Simulation summary

Task: estimate the HSE result for Nb3WV2C6 in Pm, monoclinic.
Answer: DOS within ~0.4 eV of EF 0.340 states/eV per atom

Q: What does HSE give for Al substituting for Zn (site 4 of 5) in Sr2PtZn7 in C222 (1 in 21)?
A: The DOS within ~0.4 eV of EF is 0.384 states/eV per atom.

Q: What does TASK give for a CsVO3(010) slab in Pbcm, orthorhombic (12.1 Å thick)?
A: The IP is 6.16 eV.

Task: estimate the r²SCAN+SOC result for Mg4Au2Sn in R-3m, rhombohedral.
Answer: average volume per atom 20.7 Å³ per atom

Q: What does MACE-MPA-0+D3(BJ) (machine-learned potential) give for the point defect W_Zn in kesterite Cu2ZnGeS4 in I-4, tetragonal (substitution level 1/4)?
A: The energy of substitution is 2.99 eV.

Q: What does HSE12 give for a sheet of TaPdTe5 in Cmcm (2 layers)?
A: The workfunction is 4.89 eV.

Task: estimate the r²SCAN+D3(BJ) result for In5Al2SiSb6 in P1, triclinic (small pair separation).
Answer: pair interaction energy (negative = attractive) 0.166 eV

Task: estimate the r²SCAN+D3(BJ)-ATM result for N substituting for O (site 1 of 3) in IrS2O8 in C2/m (1 in 24).
Answer: M_tot per cell 4 Bohr magnetons and max. atomic spin moment ms 0.631 Bohr magnetons